At the DFT (PBEsol) level, SnYb [No. 123] shows a density of 9.54 g/cm³, an energy above competing phases of -36 meV/atom and a states at Fermi level of 0.65 per eV per atom.
According to r2SCAN meta-GGA, TiPtCa$_{2}$Si$_{2}$O$_{10}$ [No. 7] has a density of 4.82 g/cm³, an energy above competing phases of 26 meV/atom and a cohesive energy of 6.04 eV/atom.
According to r2SCAN meta-GGA, Al$_{3}$CuNa$_{2}$Si$_{3}$ [No. 44] has a density of 2.73 g/cm³, an energy above competing phases of 61 meV/atom, a cohesive energy of 3.52 eV/atom and a states at Fermi level of 0.16 per eV per atom.
According to rev-vdW-DF2, BiPdTa$_{6}$Se [No. 99] has a density of 14.10 g/cm³, an energy above competing phases of 24 meV/atom and a states at Fermi level of 0.54 per eV per atom.
At the r2SCAN meta-GGA level, LBO (LiB$_{3}$O$_{5}$) shows a density of 2.48 g/cm³, an energy above competing phases of -2 meV/atom and a cohesive energy of 6.40 eV/atom. In the lab, it shows a density of 2.47 g/cm³ (298 K).
According to r2SCAN meta-GGA, Ti$_{2}$SrRa$_{2}$O$_{7}$ [No. 139] has a density of 7.15 g/cm³, an energy above competing phases of 41 meV/atom and a cohesive energy of 6.09 eV/atom.
At the rev-vdW-DF2 level, IrSiSe$_{3}$ [No. 148] shows a density of 7.12 g/cm³ and an energy above competing phases of 119 meV/atom.
According to r2SCAN meta-GGA, AlHf$_{3}$C [No. 221] has a density of 10.85 g/cm³, an energy above competing phases of 140 meV/atom, a cohesive energy of 6.60 eV/atom and a states at Fermi level of 0.45 per eV per atom.
At the r²SCAN+U level, MoTeO6 [Pc] shows a density of 5.49 g/cm³.
According to r²SCAN+rVV10, Sc$_{2}$S$_{3}$ [No. 11] has a density of 2.95 g/cm³, an energy above competing phases of 42 meV/atom and a cohesive energy of 5.70 eV/atom. Experimentally, Sc2S3 (Fddd) has a density of 2.91 g/cm³ and a cohesive energy of 5.71 eV per atom (heats of formation).
At the r2SCAN meta-GGA level, BaNb2O4 [P212121] shows a density of 6.42 g/cm³, an energy above competing phases of 44 meV/atom and a cohesive energy of 6.60 eV/atom.
According to r2SCAN meta-GGA, RuN$_{2}$ [No. 58] has a density of 7.96 g/cm³, an energy above competing phases of 270 meV/atom, a cohesive energy of 5.03 eV/atom and a states at Fermi level of 0.34 per eV per atom.
According to r2SCAN meta-GGA, Ir$_{5}$Ge [No. 12] has a density of 20.09 g/cm³, an energy above competing phases of 194 meV/atom, a cohesive energy of 6.50 eV/atom and a states at Fermi level of 0.76 per eV per atom.
According to r2SCAN meta-GGA, CuLiP$_{2}$N$_{4}$ [No. 7] has a density of 4.13 g/cm³, an energy above competing phases of 24 meV/atom and a cohesive energy of 4.53 eV/atom.
According to r2SCAN meta-GGA, HfYN [No. 166] has a density of 8.68 g/cm³, an energy above competing phases of 92 meV/atom, a cohesive energy of 6.34 eV/atom and a states at Fermi level of 0.49 per eV per atom.
According to r2SCAN meta-GGA, Ta$_{2}$C [No. 156] has a density of 14.95 g/cm³, an energy above competing phases of 42 meV/atom, a cohesive energy of 8.50 eV/atom and a states at Fermi level of 0.24 per eV per atom. Measurements on Ta2C (P-3m1) find a density of 15.1 g/cm³ (298 K). Measurements on Ta2C (hexagonal) find a cohesive energy of 8.58 eV per atom (atomization energy from thermochemical data at 298 K).